Calculated properties

GaF3(01-12) with one added GaF3 unit, reaction Ga* + 3 F* + 3 Hhfac(g) → Ga(hfac)3(g) + 3 HF(g) at the added Ga atom (originally bonded to 6 F), 2.01 nm² slab cell | ωB97M-V//r²SCAN+rVV10 (remark: r2SCAN+rVV10 missed its lab check on which materials etch) | overall reaction energy per atom removed 1.20 eV
zinc-blende Si0.5Ge0.5, diffusion of interstitial Li, an ordered alloy, path: the lowest for long-range travel, charge +1 | DFT (PBEsol) (remark: a rival form or path lies close; not checked against measurements) | minimum eigenvalue of ΔPij = Pij(saddle) − ⟨Pij(ground state)⟩, averaged over orientations, P being the elastic dipole tensor (positive for expansion) -0.5 eV | middle eigenvalue of ΔP = P_saddle − ⟨P_ground state⟩, with ⟨ ⟩ the average over orientations (positive for lattice expansion) 2.5 eV | maximum eigenvalue of the elastic dipole difference P_saddle − ⟨Pgs⟩, with ⟨ ⟩ the average over orientations (positive = expansive) 2.5 eV
InP [F-43m, #216], strained along the (100) plane normal, no lateral cell relaxation | DFT (PBEsol) (remark: not checked against measurements) | uniaxial-strain ideal strength σ_ideal at the first Cauchy stress maximum 18.1 GPa | ε_eng at peak tensile stress 39 %
monoclinic AuAl [P21/m, No. 11], Cl dopant on an Al site, the 2e Al site whose nearest neighbor is Au at 2.59 Å, cell with β = 92° | r²SCAN + defect scattering theory (remark: not checked against measurements; may depend on the cell's size) | Tr(Δρ0)/(3c) (c → 0) 36.3 μΩ cm per at.% | specific residual resistivity along the a axis (dilute limit) 56.4 μΩ cm per at.% | Δρ0,b/c in the dilute limit 33.6 μΩ cm per at.% | out-of-plane (c-axis) residual resistivity per at.%, dilute limit 18.9 μΩ cm per at.%
O at the Σ5 (310)[001] symmetric tilt grain boundary in bcc Mo, interstitial, 6.37 solute atoms per nm² | LAK + Landauer transport (remark: the same calculation in r2SCAN missed its lab check on pure metals' clean boundaries) | increase in resistance-area product over the clean boundary 0.363 fΩ m² | specific resistance 1.07 fΩ m² | electron reflection coefficient R (mean) 55.8 % | area-normalized Landauer conductance 0.5237 ×10¹⁵ S/m²
wurtzite AlN doped with 16.7% La on the cation sites, with the dopants aligned in continuous columns along the c axis, Al40La8N48 cell at its equilibrium lattice parameters | r²SCAN+rVV10 | unit-cell volume per cation site 23.62 Å3 | c-to-a ratio 1.600 | average internal structural parameter u 0.3830
a 4-atom W cluster on Si(111), with one CH3 on each top Si atom, lowest heaped or upright form | r²SCAN+rVV10 (remark: the program warned about an electronic state) | min. d(W–W), intracluster 2.35 Å | distance to the nearest surface H atom 2.24 Å | net Bader charge of the cluster 0.11 e | ms of the cluster (Hirshfeld, net) 0.0 μ_B | adhesion energy relative to the free cluster frozen in its supported geometry (positive = bound) 1.04 eV
conversion of the SiCl2OC(CH3)(CHC(CH3)(O)) adsorbate to acetylacetonate and SiCl2 adspecies at the Si-terminated (011) face of IrSi (Miller indices for a unit cell with b < a < c), acac: acetylacetonate | harmonic transition-state theory on optB88-vdW//rev-vdW-DF2 (remark: the same calculation in rev-vdW-DF2 missed its lab check on barriers) | log10(kf/s⁻¹) at 200 °C 3.7 | log10(kf/s⁻¹) at 300 °C 5.4 | log10(kf/s⁻¹) at 400 °C 6.5 | common logarithm of the rate constant of the back reaction in s⁻¹ per site, at 300 °C and unit coverages 5.3
gas-phase reaction InH2(OH) → InH(OH) + H | r²SCAN-D4//PBE0-D3(BJ) (remark: not checked against measurements) | bond dissociation enthalpy (BDE) at 298 K 277.6 kJ mol⁻¹
EtSH adsorbed on bare Ge(100), with buckled dimers (p(2×2)), coverage 0.78 per nm², intact | HSE06-D3//r²SCAN+rVV10 (remark: the same calculation in r2SCAN+rVV10 missed its lab check) | E_ads (negative for stable adsorption) -1.26 eV
NTi [Fm-3m, #225], under equibiaxial tensile strain in the (111) plane, relaxed along the normal | DFT (r2SCAN) (remark: not checked against measurements; approximate; only a few wavevectors were tested) | Cauchy stress at the first lattice instability (soft-phonon type) 39.3 GPa | biaxial ε_eng at instability onset 8.7 %
c-In2O3, O_i center, charge +1, spin 1/2, about C1 symmetry, nucleus: In with 5 O at 2.07 to 2.20 Å, 2.92 Å from the atom with the most spin | DD-PBE0 on HSE06 geometries (remark: the isotropic part lacks core polarization) | isotropic hyperfine coupling constant a_iso for ¹¹⁵In -3.79 MHz | b(¹¹⁵In) (A∥ = a + 2b) 1.80 MHz